compound & space group & theory & remark & enthalpy of mixing ΔH$_{mix}$ from the C2/m end members Fe$_2$Pt$_2$PdNi$_3$ and Fe$_2$Pt$_2$PdMn$_3$ [meV per atom] \\
\hline
Fe4Pt4Pd2Mn5Ni & P2/m & DFT-HSE06 & not the ground state; doubtful: it includes the strain energy of another functional's geometry & -38.72 \\